Simulation summary

Within r²SCAN, the point defect Hg_Zn^{0} (next to 3 S and 1 Se) in HgSSe2Zn2 in P3m1, #156 (24-atom simulation cell, with respect to the elemental phases) is found to have a formation energy of 1.22 eV.
the (110) Nb2VW surface in Fm-3m, #225 (thickness t = 6.7 Å) was studied in r²SCAN, where its average nearest-neighbor distance equals 2.726 Å, its slab thickness between the outermost nuclei equals 4.515 Å and its min. internuclear distance equals 2.684 Å.